Crystal & Symmetry & Case & Functional & Remark & Result \\
\hline
Sc1 Zn8 Zr3 & P3m1 & Hf incorporated on the Zr sublattice (next to 12 Zn and 4 Zr), 1 out of 9 & DFT (LDA) & - & average DOS within approximately ±0.4 eV of the Fermi level 0.940 states/eV per atom \\
Cu1 Rh5 Ti4 & P4/mmm & neutral Rh monovacancy (site 1 of 3), 40-atom supercell & DFT-HSE06 & - & average DOS within approximately ±0.4 eV of the Fermi level 0.484 states/eV per atom \\
Ag1 Au6 V1 & P4/mmm & neutral antisite Au on the vanadium sublattice, 32-atom supercell & r2SCAN+rVV10 & - & average DOS within approximately ±0.4 eV of the Fermi level 0.474 states/eV per atom; spin polarisation near the Fermi level 7.54 %; total spin moment ms of the cell 3.378 Bohr magnetons; maximum local spin moment 2.707 Bohr magnetons \\
Cd3 Mg1 Se2 Te2 & P3m1 & S incorporated on the Se sublattice (site 1 of 4), 1 out of 12 & MACE-MPA-0+D3(BJ) (machine-learned potential) & - & substitution energy -0.11 eV \\
Fe1 Ge1 Ni2 O6 & R3 & Al incorporated on the Ge sublattice, 1 out of 4 & DFT-r2SCAN & doubtful: the cells may differ in a second way, such as a distortion that only some of them made, so their differences needn't come from the stated change & average DOS within approximately ±0.4 eV of the Fermi level 0.202 states/eV per atom \\
Zr3CoSi2 & Pnma & (001) surface, 10.3 Å film & DFT (LDA) & - & average DOS within approximately ±0.2 eV of the Fermi level 0.873 states/eV per atom \\
Co5 Te6 & R-3 & (10-11) surface, 10.8 Å thick film & SG4 & - & work function φ 4.47 eV \\
FePd3Cu & Cmcm & (100) surface, 5.8 Å film & r2SCAN+rVV10 & - & average DOS within approximately ±0.2 eV of the Fermi level 0.584 states/eV per atom; spin polarisation near the Fermi level -65.91 %; maximum local spin moment 3.612 Bohr magnetons \\